Calculated properties

With DD-r²SCAN, we obtain for W incorporated on the Zr sublattice in m-ZrO2 (total spin moment of 0 μB in the +2 charge state and 1 μB in the +1 charge state) (remark: such values missed their lab check) a relaxation energy (charge +2, from the geometry of charge +1) of 0.92 eV, a Huang Rhys factor (charge +2, from the geometry of charge +1) of 15, an effective phonon energy (charge +2, along the +2/+1 configuration coordinate) of 54 meV, a relaxation energy (charge +1, from the geometry of charge +2) of 0.96 eV, a Huang Rhys factor (charge +1, from the geometry of charge +2) of 16 and an effective phonon energy (charge +1, along the +2/+1 configuration coordinate) of 53 meV.
With PBE0-D3(BJ)/SMD//B3LYP-D4 with 12 explicit outer waters, we obtain for the formation of [Bi(NO3)(H2O)7]²⁺ from [Bi(H2O)8]³⁺ and NO3⁻ in aqueous solution with release of H2O (ligand, in any protonation state: nitrate) (remark: the same calculation in ωB97M-V/SMD missed its lab check; the method's mean absolute error on like measurements is 2.2 log units; a species often fell apart among outer waters) a log10 of the binding constant at 25 °C of 2.8.
Calculations on the reaction Si-Si + H2O → Si-OH + H-Si of one molecule with one Si-Si bond in hydrogenated amorphous silicon carbide (SiC:H) with 42% H (modelled as Si40C44H60) (at one 2.4 Å bond picked for a low transition state, with the attacked Si bonded to 3 C and 1 Si, and the leaving Si to 3 C and 1 Si at angles of 96°, 101° and 118° to the bond) with transition-state theory on r²SCAN+rVV10 (remark: not checked against measurements; the glass is a bond-switching model; other bonds change too; no tunnelling or back reaction) yield a log10 of the prefactor in s⁻¹ (including the zero-point term, 25 °C) of 12.7, a log10 of the rate constant in s⁻¹ (once the molecule is beside the bond, 400 °C) of -1.3, a log10 of the rate per bond in s⁻¹ (in equilibrium with the gas at 1 bar, 400 °C) of -3.9, a log10 of the prefactor in s⁻¹ (including the zero-point term, 400 °C) of 11.4, a log10 of the rate constant in s⁻¹ (once the molecule is beside the bond, 900 °C) of 3.7 and a log10 of the rate per bond in s⁻¹ (in equilibrium with the gas at 1 bar, 900 °C) of 0.2.
With r²SCAN-D4//ωB97X-D3(BJ), we obtain for the process SrBr(g) + e⁻ → Sr(g) + Br⁺(g) + 2e⁻ (remark: not checked against measurements) a thermochemical threshold energy at 0 K of 15.84 eV.
With B2GP-PLYP-D3(BJ)//ωB97X-D3(BJ), we obtain for the gas-phase dissociative ionization e⁻ + tBuCOOH → CH3C(CH2)(CH3)C(O)OH + H⁺ + 2 e⁻ (parent molecule: pivalic acid) (remark: this method's mean absolute error is over its lab check's limit) a thermochemical threshold energy at 0 K of 17.83 eV.
Calculations on an O atom (bonded to 1 In and 3 Ga; 3.33 Å from the defect) at interstitial H (charge -1; as a hydroxyl; nearest metals Zn at 2.4 Å, Zn at 2.5 Å, Ga at 2.5 Å, Zn at 2.8 Å and In at 3.1 Å) in a-In–Ga–Zn–O with cation ratio In:Ga:Zn = 1:3:2 with LAK on r²SCAN geometries (remark: such values missed their lab check; a learned potential made the glass; metals trap two of the electrons, and in HSE06 such forms are almost never as stable as charge +1; includes a lasting rearrangement of the glass; the sign means little, as η is near 1) yield a quadrupole coupling C_Q of ¹⁷O of 2.53 MHz.
Calculations on an O atom (in C2H5O; bonded to C, and to Si of the surface) of reacted Si(OEt)4 (split into C6H15O3Si (on O) and C2H5O (on Si)) on dried amorphous SiO2, with strained, exposed Si and 1.4 free OH per nm² (coverage 0.69 per nm²) with PBEsol ΔSCF on r²SCAN+rVV10 geometries (remark: not checked against measurements; one small patch, and a learned potential made the glass; the surface is metastable, as it has a lower form; other products may be lower) yield a core-level O 1s binding-energy shift (relative to O bonded to C and Si in gaseous Si(OEt)4) of 0.23 eV.
With PBE0-D3(BJ)/SMD//B3LYP-D4, we obtain for H3PO4-assisted hydrolysis of the Si–O bond in the silicon oxynitride cluster model Si(NHSiH3)2(OH)-OSiH3 in aqueous solution (with 3 extra explicit water molecules and 1 M etchant, via an associative route) (remark: this method missed its lab check) a Gibbs energy barrier at 25 °C (largest rise from the reactants or any minimum reached first) of 67.0 kJ/mol and a log10 of the Eyring rate per bond in s⁻¹ (25 °C, 1 mol/L of etchant) of 1.1.
Calculations on CHNC(CH3)NC on the (111) surface of iridium with r²SCAN+rVV10//rev-vdW-DF2 (remark: the same calculation in rev-vdW-DF2 missed its lab check) yield a formation energy (against CH4(g), NH3(g) and H2(g)) of 4.85 eV.
Calculations on an O atom (bonded to 1 Ga and 2 Zn; 3.73 Å from the defect) at an O vacancy holding two H (charge +2; as one H on metal and a hydroxyl; the missing O was bonded to 3 In and 1 Zn; nearest metals Zn at 1.9 Å, In at 2.0 Å, In at 2.3 Å, In at 2.9 Å and Zn at 3.7 Å) in a-In–Ga–Zn–O with cation ratio In:Ga:Zn = 1:1:2 with LAK on r²SCAN geometries (remark: such values missed their lab check; a learned potential made the glass; the sign means little, as η is near 1) yield a quadrupole coupling C_Q of ¹⁷O of 4.22 MHz.
Calculations on the gas-phase dissociative electron attachment e⁻ + AlH(OEt) → AlH⁻ + OEt with B2GP-PLYP-D3(BJ)//ωB97X-D3(BJ) (remark: not checked against measurements; a structure keeps a stray imaginary mode) yield a thermochemical threshold energy at 0 K of 3.38 eV.
With HSE06, we obtain for W incorporated on the Si sublattice in beta-SiC (defect charge of +2) (remark: from a small supercell, whose images affect the defect strongly) an on-site force constant of W (in any direction) of 40.7 eV/Å².
With CCSD(T)//ωB97X-D3(BJ), we obtain for the gas-phase dissociative electron attachment e⁻ + Si(O)HMe → Si(O)H⁻ + CH3 (remark: not checked against measurements) a thermochemical threshold energy at 0 K of 1.56 eV.
Calculations on gaseous Sn(CH2SiMe3)Cl3 (name: trichloro(trimethylsilylmethyl)tin) with B2GP-PLYP-D3(BJ)//ωB97X-D3(BJ) (remark: not checked against measurements) yield a vertical ionization energy of 10.33 eV, a vertical electron affinity of 0.36 eV, an adiabatic electron affinity of 1.75 eV and an anion vertical detachment energy of 3.28 eV.
Calculations on an ordered monolayer of the thiol C11H22S (R-SH → RS* + H*, R = undec-10-enyl, H* on a surface anion) on pristine (-111) facet of monoclinic-phase HfO2 (surface density 2.29 molecules per nm², 1 in each cell) with optB88-vdW on rev-vdW-DF2 geometries (remark: not checked against measurements) yield a reaction energy per molecule (from the uncoated surface and the gas, negative if favourable) of -2.76 eV.
With harmonic transition-state theory on rev-vdW-DF2, we obtain for the reaction NH3* + O* → NH2* + OH* on Mo(110) (remark: this method missed its lab check on barriers; the barrier may be too low, as DFT didn't follow the whole path; a lower minimum lies just before the saddle) a log10 of the forward rate constant in s⁻¹ (200 °C, per site at unit coverages) of 3.1, a log10 of the forward rate constant in s⁻¹ (300 °C, per site at unit coverages) of 4.7 and a log10 of the forward rate constant in s⁻¹ (400 °C, per site at unit coverages) of 5.8.
With r2SCAN, we obtain for In2O3 (Ia-3) with W on 3.12% of the In sites (9.5×10²⁰ cm⁻³) (periodic array of neutral dopants, site beside 6 O, at the undoped r2SCAN lattice, site symmetry 2, no spin-orbit coupling) (remark: the same calculation in HSE06 missed its lab check; another form is close in energy, and other methods may prefer it) a rise of the absorption edge (undoped host with as many electrons in rigid bands) of 1.221 eV, an optical effective mass (undoped host with as many electrons in rigid bands) of 0.389 m_e and a unscreened plasma energy (undoped host with as many electrons in rigid bands) of 1.84 eV.
Calculations on Si(OSiH3)2(SiH3)–H in an aqueous environment (pre-attack state, target bond denoted by the dash) with B3LYP-D4/C-PCM yield a Si-H distance (bond to the leaving group) of 1.479 Å.
Calculations on a Pd substitutional in Si-I (charge +1, spin 1/2, about C3v symmetry, nucleus: Si with 4 Si at 2.35 to 2.36 Å, 3.76 Å from the atom with the most spin, mean of 3 alike) with DD-PBE0 on HSE06 geometries yield a net spin on the atom (in its Voronoi cell) of 0.032 electrons.
With r²SCAN (VASP), we obtain for substitutional Mg solute on the Al site at the (0001) growth fault (I1) in AlN in P6_3mc, No. 186 (defect charge of -1) (remark: not checked against measurements; uncertain by about 0.01 eV from the potential step across the fault) a segregation energy (on the site nearest the fault plane, negative if bound, from the side of the polar fault on which the guest's energy is lower) of 0.196 eV and a segregation energy (on the lowest site near the fault, negative if bound, from the side of the polar fault on which the guest's energy is lower) of -0.005 eV.
Calculations on polar orthorhombic (Pca21) Hf0.5Zr0.5O2 with Gd on 6.25% of the cation sites and compensating vacancies on 1.56% of the O sites ((111) film at -2% biaxial strain, one quasi-random Hf15Zr15Gd2O63 cell, uniform polarization reversal with oxygen crossing the cation planes, through Pbcm) with HSE06 on r²SCAN+rVV10 geometries (remark: not checked against measurements) yield a switching barrier of 157.4 meV per formula unit.
With r²SCAN with HSE06 band edges, we obtain for Ru incorporated on the Y sublattice in YAl3N4 in Cm, No. 8 (ordered alloy) (remark: less sure for a partly filled d or f shell; the host's gap may be too narrow) a transition level above valence band (+2/+1) of 1.30 eV, a transition level below conduction band (+2/+1) of 2.41 eV, a transition level above valence band (+1/0) of 2.25 eV, a transition level below conduction band (+1/0) of 1.46 eV, a transition level above valence band (0/-1) of 3.26 eV and a transition level below conduction band (0/-1) of 0.45 eV.
With r2SCAN, we obtain for a Ga atom (neighbours O at 1.80, 1.85 and 1.89 Å; nearest metal Zn at 2.73 Å; 2.25 Å from the defect) with the most spin in its sphere at an O vacancy holding one H (charge 0; as H on metal; the missing O was bonded to 2 In, 1 Ga and 1 Zn; nearest metals Zn at 2.1 Å, In at 2.2 Å, In at 2.2 Å, Ga at 2.2 Å and Zn at 3.4 Å) in amorphous In-Ga-Zn oxide (In:Ga:Zn = 2:1:3) (remark: a learned potential made the glass; this form is never the stable one in HSE06) a net s spin on the atom (in its PAW sphere) of 0.052 electrons, a net p spin on the atom (in its PAW sphere) of 0.088 electrons and a net d spin on the atom (in its PAW sphere) of 0.010 electrons.
With RPBE, we obtain for S substituting for Ti at the coincidence interface of C54 TiSi2(001) with Si-terminated 3C-SiC(111) (one solute atom per 0.59 nm², matched at 3:7 surface cells, rotated by 10.7°, SiC strained by 1.6% and 1%, with a the shortest axis and c the longest) (remark: not checked against measurements; an idealized interface, with no sites tried inside the SiC; the solute relaxes over 1 Å off that site) a segregation energy from a substitutional site in bulk TiSi2 (negative if bound) (most stable site) of -2.57 eV.